DFT results

Formula	Symmetry	System	lab value	Functional	Remark	Calculated bandgap energy [eV]
scheelite LiYF₄	-	-	band gap = 10.3 eV (scheelite, single crystal)	WC	-	8.1
Ag2GaAlO4	I-4	-	-	CAM-B3LYP	-	5.2
AuCu₂SiS₄	I-42m	(100) surface plane, 10.7 Å thick layer	-	DFT-HSE06	-	0.0
intermetallic Co₃CuAl₂	P4mm	-	-	DFT-HSE06	-	0.0
ordered Ta₁.₅Nb₀.₅Mn	P4/mmm	(101) surface plane, 11.7 Å thick layer	-	OFR2	-	0.0
Pd2NiAu	R-3m	(11-20) surface, 9.6 Å film	-	DFT-HSE06	-	0.0
indium nickel oxide (InNiO₃)	Pnma	(001) surface plane, 10.2 Å thick layer	-	DFT-HSE06	doubtful	0.3
yttrium gallium germanide (Y₅Ga₃Ge)	Cm	-	-	DFT-PBEsol	-	0.0
MgAl2O4	R3m	-	-	rev-vdW-DF2	-	4.7
K₃NbO₂S₂	Fmm2	-	-	HISS	-	4.7
calcium tungsten nitride (Ca₃WN₃)	P6₃/m	(0001) surface plane, 5.0 Å thick layer	-	N12	-	0.0
intermetallic Mg₄Ag₅Sn	P4/mmm	(110) surface plane, 7.2 Å thick layer	-	DFT-HSE06	-	0.0
yttrium bismuth copper oxide (YBi₂Cu₃O₆)	C2/m	-	-	DFT-HSE06	-	2.9
francium lutetium sulfide (FrLuS₂)	-	thin (11-20)-oriented layer, approximately 8 Å thick, indexed in the ordered unit cell, with Cs on the outermost Fr sites	-	HISS	-	3.7
francium cadmium phosphide (FrCdP)	P4/nmm	(100) surface plane, 9.0 Å thick layer	-	N12-SX	-	0.8
SrScCuTe3	Cmcm	-	-	DFT-HSE06	-	1.0